Within LAK, VPt3 [Pm-3m, No. 221] (+2% axial strain along [111] at fixed cross-section) (remark: doubtful) is found to have a mean Fermi velocity ⟨vF⟩ of 3.117 10⁵ m/s.